When orthorhombic W3Mo4 (space group No. 42) (external pressure of 6 GPa) is calculated with r²SCAN, the density of states within about 0.2 eV of the Fermi level is 0.518 states/eV per atom. When cubic RuIr3 (space group No. 221) is calculated with MS2, the volume is 14 Å³/atom. We ran r²SCAN on orthorhombic Fe13Ni (space group No. 38) ((100)-plane biaxial strain: +1.5%) (remark: doubtful: it relaxed to a cell whose proportions differ from the given one's by over 8%) and found that its magnetic moment is 2.7 μB/atom. We ran r²SCAN on trigonal Ca3FeNb2O9 (space group No. 164) (external pressure of 12 GPa) and found that its density of states within about 0.4 eV of the Fermi level is 0.131 states/eV per atom, its spin polarisation near the Fermi level is -91.70 % and its largest spin moment on one atom is 3.744 μB.